Simulation summary

We ran r²SCAN on FeRhPt6 (P4/mmm) and found that its mean Bader basin volume V_Bader of Fe is 9.6 Å^3, its mean Bader basin volume V_Bader of Rh is 13.4 Å^3 and its mean Bader basin volume V_Bader of Pt is 16.0 Å^3.
When Au3Bi2Sn2 (C2/m, monoclinic) is calculated with r²SCAN+rVV10, the mean Bader basin volume V_Bader of Au is 24.5 Å^3, the mean Bader basin volume V_Bader of Sn is 24.7 Å^3 and the mean Bader basin volume V_Bader of Bi is 27.6 Å^3.
We ran r²SCAN on K3NaRh2O6 (C2/m) and found that its mean Bader basin volume V_Bader of K is 16.4 Å^3, its mean Bader basin volume V_Bader of Na is 7.3 Å^3, its mean Bader basin volume V_Bader of Rh is 11.8 Å^3 and its mean Bader basin volume V_Bader of O is 12.7 Å^3.
We ran r²SCAN on ScNiPtGa (P-3m1) and found that its mean Bader basin volume V_Bader of Sc is 10.4 Å^3, its mean Bader basin volume V_Bader of Ni is 15.0 Å^3, its mean Bader basin volume V_Bader of Pt is 23.0 Å^3 and its mean Bader basin volume V_Bader of Ga is 14.5 Å^3.
We ran r²SCAN on AuCa3Pt2 (Cmmm, orthorhombic) and found that its mean Bader basin volume V_Bader of Ca is 12.9 Å^3, its mean Bader basin volume V_Bader of Pt is 30.8 Å^3 and its mean Bader basin volume V_Bader of Au is 30.0 Å^3.
When AsSc2 (P-62m, hexagonal) is calculated with r²SCAN, the mean Bader basin volume V_Bader of Sc is 14.1 Å^3 and the mean Bader basin volume V_Bader of As is 31.6 Å^3.
When CaO3Te (P2_1, monoclinic) is calculated with r²SCAN, the mean Bader basin volume V_Bader of Ca is 12.1 Å^3, the mean Bader basin volume V_Bader of Te is 24.1 Å^3 and the mean Bader basin volume V_Bader of O is 16.6 Å^3.
We ran r²SCAN on AgGe3La2Ni4 (P-4m2, tetragonal) and found that its mean Bader basin volume V_Bader of La is 20.7 Å^3, its mean Bader basin volume V_Bader of Ni is 14.8 Å^3, its mean Bader basin volume V_Bader of Ag is 18.3 Å^3 and its mean Bader basin volume V_Bader of Ge is 18.5 Å^3.
We ran r²SCAN on LaPtSn (P-62m) and found that its mean Bader basin volume V_Bader of La is 21.4 Å^3, its mean Bader basin volume V_Bader of Pt is 26.7 Å^3 and its mean Bader basin volume V_Bader of Sn is 23.6 Å^3.
We ran r²SCAN on MoW (Cmme, orthorhombic) and found that its mean Bader basin volume V_Bader of W is 16.1 Å^3 and its mean Bader basin volume V_Bader of Mo is 15.4 Å^3.
We ran r²SCAN on Pd2AuBi2 (C2/m) and found that its mean Bader basin volume V_Bader of Pd is 18.4 Å^3, its mean Bader basin volume V_Bader of Au is 23.1 Å^3 and its mean Bader basin volume V_Bader of Bi is 23.9 Å^3.
When Pd3Pt2Cu4 (C2/m) is calculated with r²SCAN, the mean Bader basin volume V_Bader of Pd is 14.8 Å^3, the mean Bader basin volume V_Bader of Pt is 17.4 Å^3 and the mean Bader basin volume V_Bader of Cu is 10.7 Å^3.
When CrLi2S3 (C2/c, monoclinic) is calculated with r²SCAN, the mean Bader basin volume V_Bader of Li is 3.5 Å^3, the mean Bader basin volume V_Bader of Cr is 9.2 Å^3 and the mean Bader basin volume V_Bader of S is 26.2 Å^3.
When N6NbSc3Ti2 (C2/m, monoclinic) is calculated with r²SCAN, the mean Bader basin volume V_Bader of Sc is 8.5 Å^3, the mean Bader basin volume V_Bader of Ti is 8.0 Å^3, the mean Bader basin volume V_Bader of Nb is 10.8 Å^3 and the mean Bader basin volume V_Bader of N is 12.3 Å^3.
We ran r²SCAN on HfMoAl (Imma) and found that its mean Bader basin volume V_Bader of Hf is 16.0 Å^3, its mean Bader basin volume V_Bader of Mo is 24.1 Å^3 and its mean Bader basin volume V_Bader of Al is 12.5 Å^3.
When As3Ni12Zn (P4/mmm, tetragonal) is calculated with r²SCAN, the mean Bader basin volume V_Bader of Ni is 10.5 Å^3, the mean Bader basin volume V_Bader of Zn is 10.5 Å^3 and the mean Bader basin volume V_Bader of As is 13.9 Å^3.